DFT results

## SnSi7C8 (space group Pm), neutral C-on-Si antisite (site 5 of 7), 32-atom cell
r2SCAN meta-GGA results
mean outward displacement of first-shell atoms from the defect site: -0.164 Å
maximum host-atom displacement: 0.192 Å

## Hf3ZrO8 (space group No. 121), neutral O monovacancy (10-fold site), 24-atom cell
DFT (PBEsol) results
mean outward displacement of first-shell atoms from the defect site: -0.049 Å
maximum host-atom displacement: 0.145 Å

## AgReO4 (space group No. 88), neutral Ag monovacancy, 24-atom cell
r2SCAN meta-GGA results
mean outward displacement of first-shell atoms from the defect site: 0.100 Å
maximum host-atom displacement: 0.273 Å

## In2GaAlO6 (space group No. 187), neutral O monovacancy (next to 3 Al), 30-atom cell
DFT-LDA results
mean outward displacement of first-shell atoms from the defect site: 0.026 Å
maximum host-atom displacement: 0.037 Å

## Cs2Ge2Cl3Br3 (space group No. 8), neutral Br antisite on the Cl site (1-fold site), 30-atom cell
DFT (PBEsol) results
mean outward displacement of first-shell atoms from the defect site: 0.103 Å
maximum host-atom displacement: 0.103 Å

## Sn2Ge5Si5 (space group P3m1), neutral Si-on-Ge antisite (site 2 of 5), 36-atom cell
DFT (PBE) results
mean outward displacement of first-shell atoms from the defect site: -0.046 Å
maximum host-atom displacement: 0.059 Å

## InGa3Se3S (space group No. 156), neutral Ga monovacancy (next to 1 Ga and 3 S), under +2% of biaxial strain in the (0001) plane (on the ordered crystal's own axes), 32-atom cell
PBE+D3(BJ) results
mean outward displacement of first-shell atoms from the defect site: 0.198 Å
maximum host-atom displacement: 1.031 Å

## TaWMoSi6 (space group No. 8), neutral W antisite on the Si site (next to 2 Mo, 5 Si and 3 Ta), 27-atom cell
r2SCAN meta-GGA results
mean outward displacement of first-shell atoms from the defect site: 0.023 Å
maximum host-atom displacement: 0.046 Å

## TiTaAl6 (space group No. 65), neutral Ti antisite on the Ta site, 32-atom cell
r2SCAN meta-GGA results
mean outward displacement of first-shell atoms from the defect site: -0.008 Å
maximum host-atom displacement: 0.017 Å

## HfTiO4 (space group Cm), neutral Hf vacancy (site 2 of 2), 36-atom cell
DFT (PBE) results
mean outward displacement of first-shell atoms from the defect site: 0.101 Å
maximum host-atom displacement: 0.370 Å

## spinel MnIn2O4, neutral Mn antisite on the In site, 28-atom cell
DFT (PBEsol) results
mean outward displacement of first-shell atoms from the defect site: -0.121 Å
maximum host-atom displacement: 0.215 Å

## InSbNi2O6 (space group No. 146), neutral Sb antisite on the In site, 40-atom cell
DFT (PBE) results
remark: not the ground state
mean outward displacement of first-shell atoms from the defect site: 0.040 Å
maximum host-atom displacement: 0.047 Å